{"formula": "rhombohedral Al4C3", "case": "+1.12% [0001]/[11-20] shear strain", "xc": "r2SCAN+rVV10", "hole conductivity effective mass (directional harmonic mean) [m_e]": 0.749, "total energy per atom referenced to zero strain [meV atom⁻¹]": 0.504, "shear stress τ [GPa]": 1.283}
{"formula": "triclinic MnTiF6", "sg": "P-1", "case": "-3% biaxial strain in (010), no Poisson relaxation", "xc": "BLYP", "remark": "doubtful", "hole conductivity effective mass (directional harmonic mean) [m_e]": 1.703}
{"formula": "trigonal NaLiZnO2", "sg": "P3m1", "case": "-3.6% [0001] uniaxial strain", "xc": "vdW-DF", "hole conductivity effective mass (directional harmonic mean) [m_e]": 1.183, "total energy per atom referenced to zero strain [meV atom⁻¹]": 4.947, "σ (uniaxial, tension positive) [GPa]": -3.720}
{"formula": "hexagonal YF3", "sg": "P6_3/mmc", "xc": "WC", "hole conductivity effective mass (directional harmonic mean) [m_e]": 2.333}
{"formula": "orthorhombic Ag2AsOF5", "sg": "Imm2", "xc": "SOGGA", "remark": "doubtful", "hole conductivity effective mass (directional harmonic mean) [m_e]": 8.924}
{"formula": "rhombohedral AgGaS2", "sg": "R-3m", "case": "+1.5% [11-20]/[1-100] shear strain", "xc": "r2SCAN", "remark": "doubtful", "hole conductivity effective mass (directional harmonic mean) [m_e]": 0.580}
{"formula": "Sc3Y2Ga2N7", "sg": "R3m", "case": "on the lattice of Sc3In2Ga2N7", "xc": "r2SCAN", "hole conductivity effective mass (directional harmonic mean) [m_e]": 0.607}
{"formula": "triclinic C10H22MgN4O16P4", "sg": "P-1", "case": "under 2 GPa", "xc": "rVV10", "hole conductivity effective mass (directional harmonic mean) [m_e]": 3.484}